First-principles data

crystal, space group, system, functional, remark, ionization energy of the lowest-energy surface (HSE06) [eV], HSE06 electron affinity [eV]
ordered Cd₀.₂₅Zn₀.₇₅S, I4̄2m, (110) face, "HSE06, as a correction to r2SCAN+rVV10", -, 6.71, 3.67
Al2 Ge1 Mg1 N4, Pmn2₁, (010) face, "HSE06, as a correction to r2SCAN", about 0.5 eV less on a face of like energy, 6.29, 1.42
Li2BaSnSe4, Ama2, (100) surface, "HSE06, as a correction to r2SCAN+rVV10", -, 4.94, 2.13
Cd2 S3 Zn1, Imm2, (100) face, "HSE06, as a correction to r2SCAN+rVV10", -, 6.63, 4.17
Mg1 O4 Te1, P2₁/c, (011) face, "HSE06, as a correction to r2SCAN+rVV10", -, 9.18, 5.57
Ba3 O4 Zn1, Pnma, (010) face, "HSE06, as a correction to r2SCAN+rVV10", from the mean of two faces 0.9 eV apart; about 0.4 eV less on a face of like energy, 3.81, -0.61
anti-Ruddlesden–Popper Ca₄Bi₂O, -, (001) face, "HSE06, as a correction to r2SCAN+rVV10", -, 3.99, 2.56
CdZn3Te4, P-43m, (110) surface, "HSE06, as a correction to r2SCAN+rVV10", -, 5.64, 3.48